DFT results

formula; space group; system; theory; remark; phonon thermal conductivity at 200 K [W/m-K]; phonon thermal conductivity at 400 K [W/m-K]; phonon thermal conductivity at 600 K [W/m-K]
BN; F-43m; interstitial Mo, neutral, 1e20 defects/cm³; r2SCAN + T-matrix and Boltzmann transport; this method missed its lab check; 252; 161; 149
monoclinic Ga2O3; -; K_Ga defect, direction-averaged, octahedral Ga position, defect charge -2, N_defect = 1 x 10^20 cm^-3, carrier scattering of phonons omitted; PBEsol (partly with r2SCAN force constants) + T-matrix and Boltzmann transport; "the same calculation in r2SCAN missed its lab check on dopants that give free carriers; the defect's scattering is probably a little low"; 19.4; 10.1; 6.92